DFT results

When the (103) ScCu$_6$Si$_2$ surface [P4/mmm] is calculated with DFT (r2SCAN), the surface energy is 1.53 J/m2.
We ran DFT (r2SCAN) on Ba2DyReO6 [Fm-3m] (remark: 4f moments left out) and found that its net magnetic moment is 0.00 μB/atom.